Simulation summary

1. Hf3AlC2 MAX phase in P63/mmc, (10-10) surface: DFT (r2SCAN) surface energy 2.09 J/m²
2. A15 Mo₃Sn (3 1 0) in #223: DFT (PBEsol) surface energy 2.47 J/m²
3. Zr₃As (2 1 1) in #86: r2SCAN+rVV10 surface energy 1.99 J/m²
4. trechmannite (AgAsS₂), (0001) slab: r2SCAN+rVV10 surface energy 0.36 J/m²
5. SrCaSn (2 1 0) in #62: r2SCAN+rVV10 surface energy 0.82 J/m²
6. phi-Mn₃Al₁₀ (101̄0): DFT (r2SCAN) surface energy 1.37 J/m²
7. YPd₂Si₂ (1 1 2) in #139: DFT (PBEsol) surface energy 1.56 J/m²
8. Zr₃AlC₂ MAX phase (202̄1): DFT (r2SCAN) surface energy 1.99 J/m²
9. B20 rhodium monogermanide (2 0 1) in #198: DFT (r2SCAN) surface energy 1.31 J/m²
10. ScWB₄ (0 4 1) in #55: DFT (r2SCAN) surface energy 2.38 J/m²
11. NaPb3Te4 in Cmmm, (010) surface: r2SCAN+rVV10 surface energy 0.32 J/m²
12. CeHfNi₂ (1 1 0) in #38, no spin: DFT (r2SCAN) surface energy 1.38 J/m²
13. Zr₂Ni₇ (0 2 1) in #12, no spin: DFT (r2SCAN) surface energy 2.46 J/m²
14. Zr₁₅TaO₃₂ (1 0 3) in #23: DFT (r2SCAN) surface energy 1.38 J/m²
15. TiNi₂Cu (0 0 1) in #59, no spin: DFT (r2SCAN) surface energy 2.13 J/m²
16. HfNbSi (1 1 0) in #129: DFT (r2SCAN) surface energy 2.31 J/m²
17. caesium tungstate (2 0 1) in #12: r2SCAN+rVV10 surface energy 0.35 J/m²
18. PaScTc₂ (1 1 1) in #225: r2SCAN+rVV10 surface energy 2.10 J/m²
19. CuSbTe (1 0 0) in #62: DFT (r2SCAN) surface energy 0.34 J/m²
20. LaGaTeO6 in P-31c, (10-12) surface: DFT (r2SCAN) surface energy 1.06 J/m²
21. barium thiocyanate (1 0 0) in #15: DFT (r2SCAN) surface energy 0.18 J/m²
22. Sc₂MgO (101̄0) in #194: DFT (r2SCAN) surface energy 1.10 J/m²
23. Ta₃Al₂Si₄ (1 3 0) in #5: DFT (r2SCAN) surface energy 2.27 J/m²
24. FeCo₂Al₄ (1 1 2) in #139: RPBE surface energy 1.90 J/m²